Computed values

Hf(MeCp)2Me(OMe) adsorbed on bare W(110), coverage 0.67 per nm², reacted: split into HfC13H17O (on W) and CH3 (on W), 1 Hf-C bond opened
functional: rev-vdW-DF2
remark: the same calculation in r2SCAN+rVV10 missed its lab check; other products may be lower
reactive adsorption energy relative to the gas-phase molecule (negative = exothermic): -2.59 eV